DFT results

OH-terminated m-HfO₂(-111) (terminal OH: 2.3 nm⁻², bridging OH: 2.3 nm⁻²), surface Hf atom (bonded to 7 O; 1.9 Å below the adsorbate-free surface's top heavy atom) beside reacted ClF3 (split into ClF2 (on Hf) and F (on Hf)), coverage 0.76 per nm² by r²SCAN ΔSCF on r²SCAN+rVV10 geometries (remark: its lab check passed, but had no case like this; its calibration, in a metal, may not carry over; other products may be lower; less sure for a transition metal in a compound) => Hf 4f7/2 BE (vs. E_vac of the adsorbate-free surface, one-point calibration to experiment) 21.48 eV